According to DFT (PBEsol), the (0001) face of beta-Sn3N4 in P6_3/m (5.2 Å film) has a surface energy of 1.7 J/m².

At the rev-vdW-DF2 level, the (11-20) face of trigonal Pd1 Se1 Te1 in P3m1 (5.9 Å film) shows a surface energy of 0.8 J/m².

At the PBEsol+D3 level, the (100) face of orthorhombic Ba1 S2 in Cmmm (6.5 Å film) (remark: doubtful: it includes the strain energy of another functional's geometry) shows a surface energy of 1.0 J/m².

At the DFT (PBEsol) level, the (11-20) face of rhombohedral Al1 In1 Sb2 in R3m (4.5 Å film) (remark: doubtful: it includes the strain energy of another functional's geometry) shows a surface energy of 0.4 J/m².

According to DFT (r2SCAN), the (001) face of moganite (SiO2) (10.3 Å film) has a surface energy of 2.4 J/m². When SiO2 (amorphous) is measured, the mean surface energy is 0.26 J/m² (296 K, total surface energy, anhydrous, heat of solution).

According to PBE+D3, the (11-20) face of rhombohedral Cd1 Hg1 S1 Se1 in R3m (8.4 Å film) (remark: doubtful: it includes the strain energy of another functional's geometry) has a surface energy of 0.4 J/m².

At the AM05 level, the (100) surface of Ga3AsSb2 in I-4m2 (6.3 Å film) (remark: doubtful: it includes the strain energy of another functional's geometry) shows a surface energy of 0.6 J/m².

At the r2SCAN+D3(BJ) level, the (010) face of monoclinic Ag3 P7 Sn1 in P2_1/m (11.0 Å film) (remark: doubtful: it includes the strain energy of another functional's geometry) shows a surface energy of 1.2 J/m².

At the DFT (PBEsol) level, the (100) face of monoclinic C2 Nb1 Ta1 in C2/m (17.8 Å film) shows a surface energy of 1.8 J/m².

According to PBE+D4, the (110) face of cubic GaAs (16.3 Å film) (remark: doubtful: it includes the strain energy of another functional's geometry) has a surface energy of 0.8 J/m². Experiment gives it a surface energy of 0.76 J/m² (single crystal, (110) face, double cantilever beam).

At the DFT (PBEsol) level, the (001) surface of B20 NiSi in P213 (6.7 Å film) shows a surface energy of 1.1 J/m².

According to MACE-MPA-0 (machine-learned potential), the (010) face of monoclinic Ge1 Si1 Ti1 in C2/c (8.4 Å film) has a surface energy of 1.4 J/m².

At the DFT-LDA level, the (100) face of orthorhombic Ge1 Sn1 in Fmmm (11.0 Å film) shows a surface energy of 0.6 J/m².

At the DFT (PBEsol) level, the (100) face of orthorhombic Al1 B2 N2 P1 in Imm2 (5.3 Å film) shows a surface energy of 0.8 J/m².

At the DFT-LDA level, the (100) face of orthorhombic S1 Se1 Sn2 in Pmn2_1 (6.2 Å film) (remark: doubtful: it includes the strain energy of another functional's geometry) shows a surface energy of 0.5 J/m².

At the revPBE+D3(BJ) level, the (100) surface of SrAg2As2 in P4/nmm (4.4 Å film) shows a surface energy of 1.1 J/m².